With r2SCAN, we obtain for orthorhombic PtRb2Se2 (Immm) (+3.6% biaxial strain in the (100) plane) a longest Pt bond length in the first coordination shell of 2.498 Å and a strain perpendicular to the (100) plane of -1.032 %.